Computed values

HSE run on In2Au5Pd (Pbam, No. 55) finished: density of states within about 0.4 eV of the Fermi level = 0.289 states/eV per atom